Simulation summary

According to PBEsol ΔSCF on r2SCAN+rVV10 geometries, a C atom (bonded to 3 H and N; one of 2 alike) of intact adsorbed SiMe3(NMe2) on a-Ta$_2$O$_5$ functionalized with OH at 4.7 groups/nm² (coverage 0.79 per nm²) (remark: not checked against measurements; one small patch, and a learned potential made the glass; the surface is metastable, as it has a lower form; at best metastable, as a reacted form is lower) has a C 1s core-electron binding energy (CEBE) relative to that of C with 3 H and one N as bonded neighbours in the free Me3SiNMe2 molecule of -1.43 eV.
At the RPBE on rescaled r2SCAN geometries level, the substitutional Al-S pair (both on Ru sites) in Ru (P6$_3$/mmc) (96-site supercell, 3.02 Å apart, on lattice sites 2.65 Å apart, sharing 2 host neighbours) (remark: the same calculation in r2SCAN missed its lab check on indium's pairs in Cu and Ag; the interaction reaches far, so further shells and periodic images may matter) shows a binding energy of the complex (positive if association is favoured) of 0.297 eV.
According to HSE06, a $\mathrm{C_{O}}$-$\mathrm{Ti_{Hf}}$ pair in ordered Hf$_{0.5}$Zr$_{0.5}$O$_2$ (Pc) (polar orthorhombic phase, Hf and Zr in alternate (001) planes, charge +1, spin 1/2, on the O site with 2 Hf and 1 Zr at a mean 2.11 Å, about C1 symmetry) (remark: this charge is never the stable one) has a total carbon spin population of 0.61 electrons, a total hafnium spin population of 0.06 electrons, a total oxygen spin population of 0.27 electrons, a total titanium spin population of -0.04 electrons and a total zirconium spin population of 0.10 electrons.
According to PBEsol, Co diffusion along the Cu(111)/Al-terminated α-Al$_2$O$_3$(0001) coincidence interface (matched at 13:4 surface cells, rotated by 13.9°, Al2O3 strained by -4.2% and -4.2%) (remark: the same calculation in r2SCAN missed its lab check; an idealized interface; the cell's two interfaces act on each other across the thin layer) has an E$_{segr}$ vs the solute in its ground-state site in bulk Cu (<0 = bound) of -0.30 eV.
At the HSE06 level, C on Si's site near the interface of nitrided SiO2 on the polar faces of 4H-SiC (1.9 Å into the amorphous SiO2 from interface 2, the C face, (000-1), of 4H-SiC against nitrided SiO2, at a site bonded to 4 O) (remark: one site in one model; includes a wider rearrangement of the stack; its rebonding leaves an atom further out short of a bond; involves a charge that breaks a bond of the interface's own; not converged with the cell's size; this method missed its lab check) shows a (-1/-2) charge transition level above the VBM of amorphous SiO$_2$ of 4.50 eV and a thermodynamic transition level (-1/-2), energy below the conduction band minimum of amorphous SiO$_2$ of 2.97 eV.
At the PBEsol at r2SCAN's lattice level, a $\mathrm{N_{O}}$-$\mathrm{Y_{Hf}}$ pair in o-HfO$_2$ (Pca2$_1$) (charge +1, at a 3-fold site of O, C1 symmetry, local vibrational mode: the only one, mainly a stretch of O-N) (remark: its lab check passed, but had no case like this) shows a harmonic vibrational frequency of 1059 cm-1.
According to HSE06, interstitial H close to the interface of HfO$_2$ on the In-terminated (001) surface of InAs (1.8 Å into the InAs from interface 1, the upper cation-terminated (001) face of InAs against HfO2, bonded to 1 O at charge +1, bonded to 1 In at charge -1) (remark: one site in one model; one charge is only metastable; its depth differs with its charge; this method missed its lab check) has a (+1/-1) charge transition level above the VBM of amorphous HfO$_2$ of 3.83 eV and a thermodynamic transition level (+1/-1), energy below the conduction band minimum of amorphous HfO$_2$ of 1.72 eV.
At the transition-state theory on r2SCAN+rVV10 level, a single Pt adatom at a close-packed step on vicinal W(110) (remark: this method missed its lab check on barriers; the slab's magnetism may be an artefact) shows a terrace hopping rate per path at 25 °C of 2.4 s⁻¹, a terrace hopping rate per path at 100 °C of 510 s⁻¹, a terrace hopping rate per path at 250 °C of 220000 s⁻¹ and a terrace hopping rate per path at 400 °C of 6.4e+06 s⁻¹.
At the RPBE//rev-vdW-DF2 level, CH$_3$CCHCCH* → CH$_2$CCHCCH* + H* on the Al-terminated NiAl(100) surface shows an activation barrier relative to the adsorbed reactant of 1.02 eV.
According to transition-state theory on ωB97M-V//r2SCAN+rVV10, the reaction Zn(CH3)2(g) → ZnCH3* + CH3* (dissociative adsorption; ZnCH3 goes to the As atom and CH3 to the In atom) at two bonded surface atoms (bare In and bare As) on unpassivated clean InAs(110) surface (1.57 nm² cell) (remark: r2SCAN+rVV10 missed its lab check on barriers) has a log10 of the reaction rate per free site in s⁻¹ from the gas at 1 Torr and 400 °C of 3.9, a log10 of the reaction rate per free site in s⁻¹ from the gas at 1 Torr and 550 °C of 3.6, a log10 of the reaction rate per free site in s⁻¹ from the gas at 1 Torr and 700 °C of 3.4, a common logarithm of the rate constant in s⁻¹ for the adsorbed reactant to cross the barrier at 400 °C of 8.9, a common logarithm of the rate constant in s⁻¹ for the adsorbed reactant to cross the barrier at 550 °C of 9.6 and a common logarithm of the rate constant in s⁻¹ for the adsorbed reactant to cross the barrier at 700 °C of 10.1.
At the r2SCAN molecular dynamics level, one impact of a neutral 25 eV H atom on restructured amorphous Si$_3$N$_4$ with fluorine and NH (incident along the normal, on a line that passes 1.77 Å from H 0.7 Å above the top and 1.30 Å from N at the top, slab at 0 K, depths below the host's highest atom, negative above it) (remark: the total energy wasn't well conserved; one trajectory, not a mean; a learned potential made the glass) shows a slab KE at t = 0.1 fs of 0.00 eV, a slab KE at t = 1 fs of 0.00 eV, a slab KE at t = 2 fs of 0.00 eV, a slab KE at t = 2.9 fs of 0.00 eV, a slab KE at t = 3.8 fs of 0.00 eV and a slab KE at t = 4.8 fs of 0.02 eV.
At the r2SCAN level, P on Si's site next to a vacancy of Si in HfSiO4 (I41/amd) (charge -3, C1 symmetry) (remark: the structure may be metastable in r2SCAN) shows an average distance between the defect P atom and 4 neighboring O atoms of 1.534 Å and a total spin magnetic moment of 0 Bohr magnetons.
At the PBEsol with a finer k-mesh on r2SCAN+rVV10 geometries level, a ZrO$_2$(100) thin-film capacitor (tetragonal P42/nmc phase, Ir(110) electrodes, short-circuited) (8 cation planes thick, clamped to the polar phase's lattice, pseudocubic indices, fourfold axis in the plane along the polar phase's long axis, fcc Ir strained to fit the film, abrupt single-domain model) (remark: not checked against measurements) shows an E(capacitor) − E(same capacitor, polar film) of 37 meV per formula unit.
At the B2GP-PLYP-D3(BJ)//ωB97X-D3(BJ) level, the gas-phase dissociation Fe(C6H6)(C4H6) → Fe(C6H6) + 1,3-C4H6 (ligand: butadiene) (remark: not checked against measurements; the double hybrid and the other functionals disagree) shows a BDE at 0 K of 3.83 eV.
According to ωB97M-V/SMD//B3LYP-D4, the aqueous oxidation of the Si-Si bond of SiF3-Si(SiH3)2GeH3 (a cluster model of SiGe) by H2O2 (3 further explicit waters, etchant at 1 mol/L, multistep oxidation) (remark: this method missed its lab check) has a gas-phase electronic component of the free-energy barrier at 25 °C of -17.2 kJ mol⁻¹, a continuum solvation term of the activation Gibbs energy ΔG‡ at 25 °C of 17.0 kJ mol⁻¹, a ΔZPE term of the free-energy barrier ΔG‡ at 25 °C of 0.8 kJ mol⁻¹, a thermal enthalpy part of the Gibbs energy barrier at 25 °C of -2.0 kJ mol⁻¹ and a -TΔS term in the Gibbs free energy barrier at 25 °C of 59.9 kJ mol⁻¹.
At the HSE06 level, the O interstitial near the interfaces of a HfO$_2$/SiO$_2$/Si(110) gate stack (0.4 Å into the Si from interface 1, the upper (110) face of Si against SiO2, bonded to 2 Si at charge 0, Fermi level at the VBM of Si, against O2 molecules) (remark: one site in one model; not checked against measurements) shows a formation energy for a defect charge of 0 of -3.66 eV.